First-principles data

B3LYP-D4/C-PCM with no outer waters predicts that aqueous [Pt(OH)4]²⁻ (square planar, singlet) has a platinum–hydroxide bond length of 2.050 Å.